Computed values

[GW (G₀W₀@LDA)] TaMnRhAl in F-43m, No. 216: theoretical band-gap energy = 0.2 eV
[GGA-PBEsol] Ga4Al4Sb3As5 in Pm: volume per atom = 25 Å3/atom